the gas-phase dissociation IrCp(OH2)⁻ (in loosely held pieces) → Ir(OH2) + Cp⁻ by ωB97M-V//ωB97X-D3(BJ) (remark: not checked against measurements; includes a large, rough spin-orbit shift; a ground state's spin is unsure) => dissociation energy at 0 K 2.30 eV
the reaction Ru(Me-amd)2(CO)2(g) + 5 CH3CH(CH3)OH(g) → Ru(s) + 5 CH3C(CH3)O(g) + 2 CH2CO(g) + 2 N2(g) + 6 CH4(g), Me-amd: N,N'-dimethylacetamidinate by RPBE//rev-vdW-DF2 (remark: this method missed its lab check, putting depositions too far uphill) => reaction energy (electronic) -1.18 eV, reaction free energy at 200 °C with each gas at 1 bar -8.72 eV, reaction free energy at 300 °C with each gas at 1 bar -10.07 eV, reaction free energy at 400 °C with each gas at 1 bar -11.42 eV
the gas-phase reaction Y(Me-amd)3 + H2O → Y(OH)(Me-amd)2 + HMe-amd, Me-amd: N,N'-dimethylacetamidinato by r²SCAN-D4//PBE0-D3(BJ) (remark: not checked against measurements; the saddle lies below the separated products; the reactants first form a complex; the barrier from the reactants' complex may be much higher) => one-step barrier height in enthalpy at 298 K with respect to the free reactants -69.8 kJ mol⁻¹
clean (111) facet of Cu, tetrakis(tert-butoxo)hafnium adsorbed on a full inhibitor layer of acetic acid (bound by AcOH → C2H3O2* + ½ H2; 6.7 per nm²), 1.48 nm² supercell by r²SCAN+rVV10 (remark: not checked against measurements) => molecular adsorption energy, E(surface + molecule) − E(surface) − E(molecule) -0.68 eV